r2SCAN+rVV10 gives the reaction C2H5* → H* + C2H4(g) (β-hydride elimination; the group's β H atom goes to the C atom that bore the alkyl) at the two atoms of one dimer (C-C2H5 and C-H) on otherwise H-covered diamond(001)-2×1 (A = 1.01 nm² per surface cell) a zero-point correction to the reaction energy (to the separated products) of -0.15 eV.

TASK on r2SCAN geometries gives Pb-doped β-Ga₂O₃ (C2/m, 1.67% of Ga sites substituted, 6.3×10²⁰ cm⁻³) (periodic supercell, dopant charge state q = 0, site next to 6 O, undoped r2SCAN cell parameters, site point group m, SOC not included) (remark: not checked against measurements; another form is close in energy, and other methods may prefer it) a magnetic moment per dopant of 1 μB, a magnetic moment on Pb of 0.38 μB and a magnetic moment on Pb's neighbors of 0.61 μB.

PBEsol on HSE06 geometries gives N on O's site next to interstitial Cu in monoclinic HfO2 [P21/c] (charge +1, spin 1/2, on the O site with 3 Hf at a mean 2.08 Å, about C1 symmetry) a net spin on all the Cu atoms of 0.46 electrons, a net spin on all the Hf atoms of 0.02 electrons, a net spin on all the N atoms of 0.17 electrons and a net spin on all the O atoms of 0.36 electrons.

transition-state theory on rev-vdW-DF2//r2SCAN+rVV10 gives the reaction Sn-O-H* + SiCl4 → Sn-O-SiCl3* + HCl (next cycle's ligand exchange; following O-H* + SnCl4 → O-SnCl3* + HCl and then O-SnCl3* + H2O → O-SnCl2(OH)* + HCl and then O-SnCl2(OH)* + H2O → O-SnCl(OH)2* + HCl and then O-SnCl(OH)2* + H2O → O-Sn(OH)3* + HCl; the grafted Sn is bonded to one O and one OH of the surface) on α-cristobalite SiO₂(101) surface with 4.9 single silanol groups/nm² (in-plane supercell area of 1.63 nm²) (remark: r2SCAN+rVV10 missed its lab check on barriers; a higher saddle may lie on the way; the starting surface has a lower form) a log10 of the rate constant of crossing the barrier in s⁻¹ (from the adsorbed state, 300 °C) of 7.6 and a log10 of the rate constant of crossing the barrier in s⁻¹ (from the adsorbed state, 400 °C) of 8.1.

PBEsol on HSE06 geometries predicts that Sr on Al's site in wurtzite AlN [P63mc] (charge 0, spin 1/2, about Cs symmetry, nucleus: N with 4 Al at 1.85 to 1.90 Å, 2.73 Å from the atom with the most spin, mean of 2 alike) has an isotropic ¹⁴N hyperfine coupling a of 2.17 MHz, an axial ¹⁴N hyperfine coupling b (A∥ = a + 2b) of 3.22 MHz, a quadrupole coupling eQVzz/h of ¹⁴N of -0.14 MHz and a net spin on the atom (in its Voronoi cell) of 0.059 electrons.

r2SCAN gives an As dangling bond (backed by one As, one Ga and one In) with added Cl near the interface of Al2O3 on As-terminated In0.5Ga0.5As(001) (1.3 Å into the In0.5Ga0.5As from interface 2, the lower As-terminated (001) face of In0.5Ga0.5As against Al2O3) (remark: one site in one model; one charge is only metastable; a lower structure may be missing; the passivant also bonds to other atoms; a nearby site is lower; a lower state of another sort isn't counted; the carrier is trapped on other atoms nearby; the same calculation in HSE06 missed its lab check) a transition level above valence band of In0.5Ga0.5As (+1/0) of -0.11 eV.

PBEsol ΔSCF on r2SCAN+rVV10 geometries predicts that a Cl atom (bonded to Al of the surface) of reacted ZrCl4 (split into Cl3Zr (on Al and O) and Cl (on Al)) on clean surface of Al₂O₃ in the amorphous phase (coverage 0.90 × 10¹⁴ cm⁻²) (remark: its lab check passed, but had no case like this; one small patch, and a learned potential made the glass; other products may be lower) has a core-level Cl 2p3/2 binding energy (from the vacuum level of the adsorbate-free surface, calibrated to one measured line) of 204.26 eV.

r2SCAN+rVV10 gives the reaction S-H* + SiMe3(NMe2) → S-SiMe3* + HNMe2 (first ligand exchange) on zinc-blende ZnS(110), one H₂S per top Zn site, one third split into SH and H (A = 1.22 nm² per surface cell) (remark: a more strongly bound state lies off this path; the reference surface relaxed to a lower form) a zero-point correction to the adsorption energy before reaction of 0.01 eV.